Computed values

Within r2SCAN+rVV10, initially bare cubic TaN(100), after replacing 2.6 N per nm² by 3 Cl each (surface unit cell of 0.77 nm²) (remark: from a provisional projection; r2SCAN+rVV10's magnetism here may be an artefact; the starting surface has a lower form) is found to have a Cl-Ta ICOHP (avg.), added Cl attached to 1 Ta of -5.53 eV and an ICOBI-derived mean bond order of Cl–Ta bonds formed by added Cl having 1 Ta in the first coordination shell of 0.89.